Computed values

1. Ru(0001)-(2×2)-O (0.25 ML, hcp sites), reaction Ru(EtCp)2 → C14H17Ru* + H* (by C-H scission, with the H going to the surface's O; Ru(EtCp)2 = bis(ethylcyclopentadienyl)ruthenium), surface cell area 1.01 nm²: rev-vdW-DF2//r2SCAN+rVV10 (remark: not checked against measurements) reaction energy (from the separated reactants to the adsorbed products, with the surface annealed) -1.17 eV
2. CH$_3$NC(ads) → CH$_2$NC(ads) + H(ads) on the Ir(111) surface: optB88-vdW//rev-vdW-DF2 (remark: not checked against measurements) reaction energy (each species adsorbed separately) 0.24 eV
3. the reaction CH3CH2O* → CH3CHO* + H* on Cu(111): r2SCAN+rVV10//rev-vdW-DF2 (remark: not checked against measurements) reaction energy (each species adsorbed separately) 0.79 eV
4. the reaction SiH4* + Br* → SiH3* + HBr* on Mo(110): RPBE//rev-vdW-DF2 (remark: not checked against measurements) reaction energy (each species adsorbed separately) 2.12 eV
5. CHCHCHCC* → CHCHCH* + C2* on Si-terminated CoSi$_2$(111) with 16.1 preadsorbed Si atoms/nm², supercell area of 1.12 nm²: RPBE//rev-vdW-DF2 (remark: not checked against measurements; the products may have a lower form, or attract) reaction energy (each species adsorbed separately) 1.24 eV
6. elementary step SiHF$_2$* → SiF$_2$* + H* on the Si-terminated (011) surface of MnP-type RhSi (axes b < a < c): r2SCAN+rVV10//rev-vdW-DF2 (remark: not checked against measurements) reaction energy (each species adsorbed separately) -0.23 eV
7. amorphous Al$_2$O$_3$ surface bearing 7.2 OH groups per nm², reaction O-H* + GaCl3 → O-GaCl2* + HCl at a full inhibitor layer of (dimethylamino)trimethylsilane (bound by SiMe3(NMe2) + H* → SiC3H9* + C2H7N; 2.7 per nm²), less one molecule per cell,, surface cell area 1.11 nm²: rev-vdW-DF2//r2SCAN+rVV10 (remark: not checked against measurements; one patch of a glass that a learned potential made; the slab has a lower form) reaction energy (from the separated reactants to the separated products) -1.02 eV
8. amorphous SiO$_2$ with 4.1 OH groups per square nanometer, reaction O-H* + O-Ru(C5H5)* → (O)2Ru* + CpH (later ligand exchange; following O-H* + RuCp2 → O-Ru(C5H5)* + CpH; the grafted Ru is bonded to one O and one OH of the surface), 1.45 nm² supercell: RPBE//r2SCAN+rVV10 (remark: not checked against measurements; one patch of a glass that a learned potential made) reaction energy (to the separated products, at the best site found) 2.58 eV